DFT results

According to rev-vdW-DF2//r²SCAN+rVV10, F-adsorbed Cu(110) (θ = 16.7 F/nm², initially adsorbate-free surface) (0.72 nm² cell) (remark: a rebuilt layer, which a real surface needn't reach; r2SCAN+rVV10 missed its lab check on level shifts) has a work function Φ of 6.62 eV and a change in work function from the unmodified surface of 1.90 eV.

According to PBEsol on rescaled r²SCAN geometries, a free-standing (111) slab, 0.46 nm thick, of Mo₃Si (Pm-3n) (7 atomic layers, both faces Si-terminated) (remark: this method missed its lab check on elements' work functions) has a work function of 4.18 eV.

According to rev-vdW-DF2, an adlayer of atomic H on Al/Rh-terminated RhAl(110) (1.01 nm² cell) has a Φ at 23.7 adsorbates per nm² of 5.14 eV and a Bader net charge per adsorbed species (mean) at 23.7/nm² of -0.31 e.

According to rev-vdW-DF2, a hexagonal MoSi₂(10-11) slab with a layer of Mo adatoms on its Si-terminated surface (1.07 nm² cell) has a Φ at 0.9 adsorbates per nm² of 4.65 eV and a Bader net charge per adsorbed species (mean) at 0.9/nm² of 0.11 e.

According to PBEsol on rescaled r²SCAN geometries, a free-standing 0.96 nm diameter [110] nanowire of Rh (Fm-3m) (14 atoms per repeat) (remark: this method missed its lab check on elements' work functions) has a work function of 4.94 eV.

At the rev-vdW-DF2 level, a layer of adsorbed SiF on silicon-terminated NbSi₂ (10-12) (1.53 nm² cell) (remark: the surface itself rearranges) shows a Φ at 5.9 adsorbates per nm² of 5.94 eV and a Bader net charge per adsorbed species (mean) at 5.9/nm² of -0.17 e.

According to r²SCAN+rVV10, O-adsorbed Al(110) (θ = 4.4 O/nm², initially adsorbate-free surface) (0.90 nm² cell) (remark: a rebuilt layer, which a real surface needn't reach; this method missed its lab check on level shifts) has a work function Φ of 4.18 eV and a change in work function from the unmodified surface of 0.00 eV.

According to rev-vdW-DF2, N(CH₃)₂/γ-TiAl(110) (Al-terminated) (1.37 nm² cell) (remark: the surface itself rearranges; at best metastable in rev-vdW-DF2; may be far too high, as forms that rebuild the surface were set aside) has a Φ at 7.3 adsorbates per nm² of 3.15 eV.

At the RPBE on rescaled r²SCAN geometries level, a free-standing (112) slab, 1.09 nm thick, of NbP (I4₁md) (10 atomic layers, unlike faces with the top one Nb-terminated) (remark: this method missed its lab check on elements' work functions) shows a WF (avg. of top and bottom faces) of 3.92 eV.

According to PBEsol on rescaled r²SCAN geometries, a free-standing (110) slab, 1.88 nm thick, of Nb (Im-3m) (8 atomic layers) (remark: this method missed its lab check on elements' work functions) has a work function of 4.61 eV.

According to r²SCAN+rVV10, an isolated Ti atom on free-standing Stone-Wales-defected graphene (where it lands, in a periodic sheet of 72 atoms) has a WF, atom side of 3.62 eV.

According to r²SCAN+rVV10, an inhibitor layer of 1,3-dimethylimidazol-2-ylidene (bound by IMe → C5H7N2* + ½ H2) on bare (110) face of tungsten (1.48 nm² cell, 0.7 molecules per nm²) has a work function Φ of 4.01 eV.

At the RPBE//r²SCAN+rVV10 level, Cl-adsorbed Ag(100) (θ = 12.0 Cl/nm², initially adsorbate-free surface) (1.33 nm² cell) (remark: a rebuilt layer, which a real surface needn't reach; r2SCAN+rVV10 missed its lab check on level shifts) shows a work function Φ of 5.42 eV and a change in work function from the unmodified surface of 1.37 eV.

At the DFT (r2SCAN) level, an unsupported nanowire of diameter 1.07 nm with its axis along [001], made of NiSi (Pnma) (42 atoms per repeat, as Ni21Si21) (remark: this method missed its lab check on elements' work functions; partly reconstructed from the ideal cut) shows a work function of 4.60 eV.

At the r²SCAN+rVV10 level, single Zn atom on freestanding single-vacancy (SV) graphene, one C atom removed (where it lands, in a periodic sheet of 71 atoms) shows a WF, atom side of 4.25 eV.

According to r²SCAN+rVV10, initially bare Ru(0001), after adsorbing 7.9 S per nm² (0.76 nm² cell) (remark: this method missed its lab check on level shifts) has a work function Φ of 5.16 eV and a change in work function from the unmodified surface of 0.09 eV.

According to RPBE on rescaled PBEsol geometries, a free-standing 1.2 nm thick (110) film of CoAl (Pm-3m) (6 atomic layers) (remark: this method missed its lab check on elements' work functions) has a work function of 4.73 eV.

At the r²SCAN+rVV10 level, pseudomorphic rhenium on a bare WC (0001) surface terminated by tungsten (1 monolayer) shows a work function Φ of 4.81 eV, a nearest-neighbor distance from the first layer to substrate W of 2.59 Å, an average Bader charge of the first-layer atoms of -0.32 e, a size of the outermost atomic layer's Hirshfeld spin moment, per atom of 0.00 Bohr magnetons and a d-band centre of the outermost atomic layer, referenced to the Fermi energy of -0.39 eV.

According to r²SCAN+rVV10, initially bare RuAl(110), after adsorbing 1.0 F per nm² (1.00 nm² cell) (remark: r2SCAN+rVV10's magnetism here may be an artefact; this method missed its lab check on level shifts) has a work function Φ of 4.97 eV and a change in work function from the unmodified surface of 0.13 eV.

According to PBEsol on rescaled r²SCAN geometries, an unsupported nanowire of diameter 0.95 nm with its axis along [100], made of TiSi₂ (Fddd) (with a the shortest axis and c the longest, 24 atoms per repeat, as Ti8Si16) (remark: this method missed its lab check on elements' work functions; partly reconstructed from the ideal cut) has a work function of 4.12 eV.

According to RPBE//r²SCAN+rVV10, initially bare Pt(111), after adsorbing 5.0 Br per nm² (0.80 nm² cell) (remark: r2SCAN+rVV10 missed its lab check on level shifts; r2SCAN+rVV10's magnetism here may be an artefact) has a work function Φ of 4.95 eV and a change in work function from the unmodified surface of -0.55 eV.

According to rev-vdW-DF2, Cl/Ni(111) adlayer system with atomic Cl (0.85 nm² cell) has a Φ at 5.9 adsorbates per nm² of 5.36 eV, a Bader net charge per adsorbed species (mean) at 5.9/nm² of -0.44 e, a Φ at 7.1 adsorbates per nm² of 5.51 eV, a Bader net charge per adsorbed species (mean) at 7.1/nm² of -0.43 e, a Φ at 8.3 adsorbates per nm² of 5.76 eV and a Bader net charge per adsorbed species (mean) at 8.3/nm² of -0.42 e.

According to r²SCAN+rVV10, a coherent epitaxial Rh film on Pd(110) (1 monolayer) (remark: the slab's magnetism may be an artefact) has a work function Φ of 4.54 eV, a nearest-neighbor distance from the first layer to substrate Pd of 2.62 Å, an average Bader charge of the first-layer atoms of 0.08 e, a size of the outermost atomic layer's Hirshfeld spin moment, per atom of 1.57 Bohr magnetons and a d-band centre of the outermost atomic layer, referenced to the Fermi energy of -1.76 eV.

According to rev-vdW-DF2, an adlayer of NH on Si-terminated CoSi2(111) (1.12 nm² cell) has a Φ at 0.9 adsorbates per nm² of 4.85 eV and a Bader net charge per adsorbed species (mean) at 0.9/nm² of -1.28 e.